With r2SCAN on HSE06 geometries, we obtain for the complex formed by a Si-for-Al substitution and a Ge-for-Al substitution in w-AlN (charge -1, spin 1/2, about Cs symmetry, nucleus: Al with 4 N at 1.87 to 1.92 Å, 2.86 Å from the atom with the most spin, mean of 2 alike) (remark: this charge is never the stable one) a quadrupole coupling eQVzz/h of ²⁷Al of -2.78 MHz and a net spin on the atom (in its Voronoi cell) of 0.054 electrons.